Computed values

Crystal, System, Method, Remark, Result
"SiO₂(101) (α-cristobalite, 4.9 F nm⁻²)", "Cl atom (bonded to Al; one of 3 alike) of intact adsorbed AlCl3, adsorbate coverage of 0.61 per nm²", r²SCAN on r²SCAN+rVV10 geometries, -, "ground-state Bader charge of Cl -0.79 e; final-state Bader charge of Cl, including the core-hole charge 0.04 e; screening electrons gained by the adsorbate with the core hole (Bader count, which overstates charge transfer) 0.05; initial-state ΔBE(Cl 2p3/2) range across like atoms (max − min) 0.24 eV"
amorphous In-Ga-Zn-O (In:Ga:Zn = 4:2:3), "Ga atom (bonded to 5 O; 2.90 Å from the defect) at interstitial H (charge +1; as a hydroxyl; nearest metals Zn at 2.3 Å, Zn at 2.4 Å, In at 2.7 Å, In at 2.8 Å and Ga at 2.9 Å)", LAK on r²SCAN geometries, such values missed their lab check; a learned potential made the glass; the structure isn't a minimum in HSE06; includes a lasting rearrangement of the glass, ⁷¹Ga QCC (C_Q) 8.7 MHz
bare molybdenum(110), "MoCl5 adsorbed on a full inhibitor layer of isopropanol (bound by iPrOH → C3H7O* + ½ H2; 3.9 per nm²), less one molecule per cell,, in-plane cell area 1.54 nm², pressure of the gas 10 Pa", transition-state theory on rev-vdW-DF2//r²SCAN+rVV10, "not checked against measurements; the inhibitors move aside, over an unknown barrier; with estimated vibrations", "log10(θ) at adsorption-desorption equilibrium for the intact molecule, 400 °C, reactions ignored 0.0"
SiBr₃CH₃* → SiBr₃* + CH₃* on hex. MoSi₂(10-11) (Si-term.), -, harmonic transition-state theory on optB88-vdW//rev-vdW-DF2, the same calculation in rev-vdW-DF2 missed its lab check on barriers, log10 k_fwd (s⁻¹) at 200 °C -6.2; log10 k_fwd (s⁻¹) at 300 °C -2.9; log10 k_fwd (s⁻¹) at 400 °C -0.5; log10 of the reactive sticking coefficient at 300 °C -14.3